Computed values

crystal & symmetry & method & density of states within about 0.4 eV of the Fermi energy [states/eV per atom] \\
\hline
trigonal NbTaCN & P3m1 & DFT (PBE) & 0.558 \\
tetragonal AlW$_{2}$Si$_{3}$ & P4mm & optB88-vdW & 0.331 \\